First-principles data

Crystal & Symmetry & Method & Result \\
\hline
Ta$_{3}$Ir$_{6}$Cu$_{2}$Au & Immm, no. 71 & MACE-MPA-0 (machine-learned potential) & G$_{VRH}$ 108.5 GPa; Young's modulus (Voigt–Reuss–Hill average) 287.1 GPa; highest Gamma-point phonon wavenumber of the calculated cell 185.9 cm^-1; alloy formation enthalpy from the I4/mmm parent compounds TaIr$_{2}$Cu and TaIr$_{2}$Au -1.634 meV/atom; ν$_{VRH}$ 0.324; longitudinal wave speed c$_{L}$ in a polycrystal 4.724 km/s \\
RbCdYBr6 & P312 & DFT (PBEsol) & G$_{VRH}$ 4.58 GPa; Young's modulus (Voigt–Reuss–Hill average) 12.21 GPa; elastic constant C$_{11}$ 26.12 GPa; elastic constant C$_{12}$ 13.62 GPa; elastic constant C$_{13}$ 9.39 GPa \\
Cd$_{2}$SrO$_{3}$ & P$\bar{3}$m1, no. 164 & r2SCAN meta-GGA & G$_{VRH}$ 48.34 GPa; Young's modulus (Voigt–Reuss–Hill average) 128.6 GPa; elastic constant C$_{11}$ 194.9 GPa; elastic constant C$_{12}$ 100.3 GPa; elastic constant C$_{13}$ 89.35 GPa \\
MgCu$_{2}$SiS$_{2}$Se$_{2}$ & Fmm2, no. 42 & SevenNet-0 (machine-learned potential) & G$_{VRH}$ 20.11 GPa; Young's modulus (Voigt–Reuss–Hill average) 54.65 GPa; ν$_{VRH}$ 0.359; longitudinal wave speed c$_{L}$ in a polycrystal 4.758 km/s; transverse acoustic velocity v$_{T}$ in polycrystalline form 2.232 km/s; Debye temperature derived from elastic moduli 272.6 K \\
ordered Cs$_{0.5}$Rb$_{0.5}$LiSe & P4mm, no. 99 & PET-OMat-S (machine-learned potential) & G$_{VRH}$ 11.50 GPa; Young's modulus (Voigt–Reuss–Hill average) 28.41 GPa; elastic constant C$_{11}$ 37.55 GPa; elastic constant C$_{12}$ 11.27 GPa; elastic constant C$_{13}$ 11.85 GPa; elastic constant C$_{33}$ 21.60 GPa \\
SrZnNBr & R$\bar{3}$m, no. 166 & DFT (PBEsol) & G$_{VRH}$ 13.66 GPa; Young's modulus (Voigt–Reuss–Hill average) 38.42 GPa; elastic constant C$_{11}$ 94.92 GPa; elastic constant C$_{12}$ 74.04 GPa; elastic constant C$_{13}$ 38.19 GPa \\
ordered ErP$_{0.25}$Sb$_{0.75}$ & Cmmm, no. 65 & PET-OMat-S (machine-learned potential) & G$_{VRH}$ 37.32 GPa; Young's modulus (Voigt–Reuss–Hill average) 94.12 GPa; ν$_{VRH}$ 0.261; longitudinal wave speed c$_{L}$ in a polycrystal 3.771 km/s; transverse acoustic velocity v$_{T}$ in polycrystalline form 2.145 km/s; Debye temperature derived from elastic moduli 235.9 K \\
AlTlSb2 & I-42d & PET-MAD-S 1.6 (machine-learned potential) & G$_{VRH}$ 21.76 GPa; Young's modulus (Voigt–Reuss–Hill average) 56.13 GPa; elastic constant C$_{11}$ 63.49 GPa; elastic constant C$_{12}$ 34.98 GPa; elastic constant C$_{13}$ 35.35 GPa; elastic constant C$_{33}$ 62.40 GPa \\
Cd2HgZnS3Se & Pm & Stillinger-Weber (force field) & G$_{VRH}$ 33.17 GPa; Young's modulus (Voigt–Reuss–Hill average) 85.19 GPa; highest Gamma-point phonon wavenumber of the calculated cell 420.5 cm^-1; alloy formation enthalpy from the Pm parent compounds Cd$_{3}$ZnS$_{3}$Se and Hg$_{3}$ZnS$_{3}$Se 1.032 meV/atom; ν$_{VRH}$ 0.284; longitudinal wave speed c$_{L}$ in a polycrystal 4.399 km/s \\
RuMo$_{3}$C$_{2}$N$_{2}$ & P$\bar{3}$m1, no. 164 & MACE-MPA-0 (machine-learned potential) & G$_{VRH}$ 153.2 GPa; Young's modulus (Voigt–Reuss–Hill average) 401.8 GPa; elastic constant C$_{11}$ 551.9 GPa; elastic constant C$_{12}$ 220.5 GPa; elastic constant C$_{13}$ 253.7 GPa; elastic constant C$_{33}$ 642.4 GPa \\
Ta$_{5}$Mo$_{2}$ & R$\bar{3}$m, no. 166 & PET-OMat-S (machine-learned potential) & G$_{VRH}$ 51.11 GPa; Young's modulus (Voigt–Reuss–Hill average) 141.5 GPa; elastic constant C$_{11}$ 264.1 GPa; elastic constant C$_{12}$ 172.6 GPa; elastic constant C$_{13}$ 171.0 GPa; elastic constant C$_{33}$ 286.2 GPa \\
ordered MgSe$_{0.8}$Te$_{0.2}$ & R3m, no. 160 & PET-OMat-S (machine-learned potential) & G$_{VRH}$ 14.51 GPa; Young's modulus (Voigt–Reuss–Hill average) 38.99 GPa; elastic constant C$_{11}$ 65.01 GPa; elastic constant C$_{12}$ 31.59 GPa; elastic constant C$_{13}$ 27.60 GPa; elastic constant C$_{33}$ 70.25 GPa \\
Cs2CaI2Cl2 & I4/mmm & PET-MAD-S 1.6 (machine-learned potential) & G$_{VRH}$ 6.02 GPa; Young's modulus (Voigt–Reuss–Hill average) 15.66 GPa; elastic constant C$_{11}$ 27.81 GPa; elastic constant C$_{12}$ 0.83 GPa; elastic constant C$_{13}$ 7.71 GPa; elastic constant C$_{33}$ 31.41 GPa \\
Ca$_{2}$HfNbN$_{4}$ & P2/m, no. 10 & MACE-MPA-0 (machine-learned potential) & G$_{VRH}$ 116.6 GPa; Young's modulus (Voigt–Reuss–Hill average) 284.0 GPa; ν$_{VRH}$ 0.217; longitudinal wave speed c$_{L}$ in a polycrystal 6.979 km/s; transverse acoustic velocity v$_{T}$ in polycrystalline form 4.194 km/s; Debye temperature derived from elastic moduli 591.0 K \\
Nb$_{2}$RhSi$_{2}$ & P4/mbm, no. 127 & PET-OMat-S (machine-learned potential) & G$_{VRH}$ 106.4 GPa; Young's modulus (Voigt–Reuss–Hill average) 269.0 GPa; elastic constant C$_{11}$ 323.2 GPa; elastic constant C$_{12}$ 115.7 GPa; elastic constant C$_{13}$ 148.7 GPa; elastic constant C$_{33}$ 244.8 GPa \\
MgAc$_{2}$O$_{4}$ & I4/mmm, no. 139 & MACE-MPA-0 (machine-learned potential) & G$_{VRH}$ 72.84 GPa; Young's modulus (Voigt–Reuss–Hill average) 182.7 GPa; elastic constant C$_{11}$ 229.8 GPa; elastic constant C$_{12}$ 53.80 GPa; elastic constant C$_{13}$ 82.14 GPa; elastic constant C$_{33}$ 221.1 GPa \\